L12-ordered CuAu₃, [110]–[001] shear strain: +1.2% / EAM (force field) / min. optical phonon freq. at Γ (imag. as negative): 82.46 cm⁻¹
tetragonal Sn₂CdMgSb₄ (I4̄) / r2SCAN meta-GGA / min. optical phonon freq. at Γ (imag. as negative): 40.10 cm⁻¹